Simulation summary

rhombohedral ZnZrBr6 (space group R-3)
functional: DFT-PBEsol
hole mass (harmonic mean over directions): 0.668 m_e

monoclinic Pb3Ti2SnO9 (space group Pm), -1.6% uniaxial strain along [010]
functional: DFT-PBE
remark: doubtful
hole mass (harmonic mean over directions): 0.700 m_e

K2MnF6 (space group Fm-3m)
functional: DFT-PBEsol
remark: doubtful
hole mass (harmonic mean over directions): 7.035 m_e

tetragonal HfZr2TiO8 (space group P-4m2)
functional: DFT-r2SCAN
remark: doubtful
hole mass (harmonic mean over directions): 1.599 m_e

KLaTi2O6 (space group P4/mmm), on the lattice of KLaHf2O6
functional: AM05
remark: doubtful
hole mass (harmonic mean over directions): 1.569 m_e

rhombohedral ZnSnS2 (space group R3m)
functional: AM05
hole mass (harmonic mean over directions): 0.615 m_e

orthorhombic Cs2PbO3 (space group Cmc21), at 2 GPa
functional: DFT-PBEsol
remark: doubtful
hole mass (harmonic mean over directions): 2.702 m_e

monoclinic CrI2 (space group P21), +4.5% biaxial strain in the (010) plane
functional: SCAN
remark: doubtful
hole mass (harmonic mean over directions): 2.213 m_e

Si2N2O (space group Cmc21)
functional: GLLB-SC
hole mass (harmonic mean over directions): 2.672 m_e

hexagonal PbFCl (space group P63/mmc), +1% uniaxial strain along [0001]
functional: DFT-PBEsol
hole mass (harmonic mean over directions): 0.811 m_e
energy relative to the unstrained cell: 0.072 meV/atom
uniaxial stress, positive in tension: 0.335 GPa

trigonal Al2PSb (space group P3m1)
functional: DFT (LDA)
hole mass (harmonic mean over directions): 0.268 m_e

orthorhombic SnCSi2O8 (space group Cmmm)
functional: DFT-r2SCAN
hole mass (harmonic mean over directions): 1.811 m_e